First-principles data

[r²SCAN+U] orthorhombic Y₂Ni₂O₅ (#26): theoretical Eg^dir = 2.82 eV
[r2SCAN meta-GGA] tetragonal SrCuSb₂O₅ (#127): total magnetic moment per atom = 0.0 Bohr magnetons per atom
[r²SCAN+U] monoclinic Mn₅(HAsO₄)₂(AsO₄)₂·4H₂O (#15): crystal density = 3.66 g cm⁻³, energy relative to the most stable decomposition products = -6 meV atom⁻¹ [measured: density 3.72 g/cm³ (villyaellenite, calculated from X-ray cell)]
[r2SCAN meta-GGA] tetragonal Sr₂AlSbO₅ (#129): volume = 16 Å³/atom